First-principles data

rev-vdW-DF2//r²SCAN+rVV10 gives the reaction Ge (second layer) + Si (top layer) → Ge (top layer) + Si (second layer) (direct exchange between the top two layers; the two bonded atoms swap places directly, with no adatom or vacancy to help) on Cl/Si(001)-(2×1) with ε∥ = +1.5% (lateral cell area of 2.44 nm²) (remark: not checked against measurements) a ΔE_rxn of 0.31 eV.
RPBE//rev-vdW-DF2 predicts that Mo–(CH3)3CN bond cleavage in Mo((CH3)3CN)Cl2*, yielding MoCl2* and (CH3)3CN*, on Mo(110) (remark: this method puts whole depositions too far uphill; a bond is so stretched that an adsorbate may be little more than its pieces) has an energy of reaction with all species adsorbed separately of -1.17 eV.
rev-vdW-DF2 predicts that the reaction Ni(EtCp)* + H* → Ni* + EtCpH* on Si-terminated NiSi2(111) (EtCpH: 1-ethylcyclopentadiene) (remark: this method puts whole depositions too far uphill) has an energy of reaction with all species adsorbed separately of 0.11 eV.
rev-vdW-DF2 gives the dissociation of adsorbed CH2C(O)O into adsorbed CHC(O)O and H on Rh(111) (remark: not checked against measurements) an energy of reaction with all species adsorbed separately of 0.26 eV.
RPBE//r²SCAN+rVV10 predicts that the ligand transfer F* + Hacac → acac* + HF, which hands acac to a top Al atom (originally bonded to 4 F and 2 O) on a-AlOF (A = 1.39 nm² per surface cell) (remark: not checked against measurements; one site of one small amorphous model; other bonds change too; the product has a lower form; the starting site has a lower form) has an energy of reaction between the separated reactants and the separated products of 1.44 eV.
HSE06-D3(BJ)//r²SCAN+rVV10 gives the reaction O-H* + MoCl5 → O-MoCl4* + HCl at a full inhibitor layer of butyltrihydroxysilane (bound by Si(nBu)(OH)3 + OH* → SiC4H11O3* + H2O; 3.6 per nm²), less one molecule per cell, on amorphous Al2O3 with 7.2×10¹⁴ OH/cm² (slab cell with a surface area of 1.11 nm²) (remark: not checked against measurements; a product has no bond to the surface, and might desorb; one patch of a glass that a learned potential made; the reference layer relaxed to a lower form; the slab has a lower form) a reaction energy from the separated reactants to the adsorbed products of -1.90 eV.
r²SCAN+rVV10//rev-vdW-DF2 predicts that the elementary step CH2CH* + O* → C2H2* + OH* on Pt(111) (remark: not checked against measurements) has an energy of reaction with all species adsorbed separately of -0.01 eV.
RPBE//rev-vdW-DF2 gives the reaction cyclo[CH(Si)CHCHCHCH]* → (Cp)* + Si* on Si-terminated NbSi2(10-12) (remark: not checked against measurements) an energy of reaction with all species adsorbed separately of 0.12 eV.
rev-vdW-DF2 gives the dissociation of adsorbed AlH2Cl into adsorbed AlH2 and Cl on Ir(111) (remark: this method puts whole depositions too far uphill; a bond is so stretched that an adsorbate may be little more than its pieces) an energy of reaction with all species adsorbed separately of 1.05 eV.
rev-vdW-DF2//r²SCAN+rVV10 predicts that the reaction MoO2Cl2 → MoO2Cl* + Cl* at a full inhibitor layer of ethanol (bound by EtOH → C2H5O* + ½ H2; 5.4 per nm²) on pristine Co(0001) (slab cell with a surface area of 1.47 nm²) (remark: not checked against measurements; the inhibitors move aside, over an unknown barrier) has a reaction energy from the separated reactants to the adsorbed products of -0.93 eV.
rev-vdW-DF2//r²SCAN+rVV10 predicts that the reaction GeH2* → Ge* + H2(g) (elimination from an adsorbed fragment; the group's H leaves with one of its own H atoms) bridging neighbouring atoms of two dimers in one row (Si and Si) on otherwise H-terminated Si(001)-(2×1) (lateral cell area of 2.36 nm²) (remark: not checked against measurements) has a ΔE_rxn (separated products) of 0.46 eV, a surface reaction energy excluding product desorption of 0.43 eV and a desorption energy E_des (gaseous product) of 0.02 eV.
r²SCAN+rVV10 gives the reaction Si-O + H2O → Si-OH + H-O of one molecule with one Si-O bond in amorphous SiOₓ with x = 1.75 (modelled as Si40O70) (mean over 3 typical bonds) (remark: this method missed its lab check on reaction energies; the glass is a bond-switching model) a ΔEr with respect to the isolated gas molecule and the empty glass host (exothermic if < 0) of 0.58 eV.